Calculated properties

RPBE predicts that tetragonal CaCu2Si2 in No. 139 (remark: not checked against measurements) has an a-axis Drude plasma energy squared of 27.7 eV² and a square of the intraband plasma energy along the c axis of 40.8 eV².
r2SCAN + spin-orbit coupling gives D022 Al3Ta in I4/mmm (D022 structure) (remark: not checked against measurements) an a-axis Drude plasma energy squared of 2.39 eV² and a square of the intraband plasma energy along the c axis of 1.79 eV².
r2SCAN + spin-orbit coupling gives hexagonal Zr4Al3 in No. 191 (remark: not checked against measurements) an a-axis Drude plasma energy squared of 10.9 eV² and a square of the intraband plasma energy along the c axis of 24.7 eV².
PBEsol predicts that hexagonal Au2InGa2 in No. 194 (remark: not checked against measurements) has an a-axis Drude plasma energy squared of 50.4 eV² and a square of the intraband plasma energy along the c axis of 24.3 eV².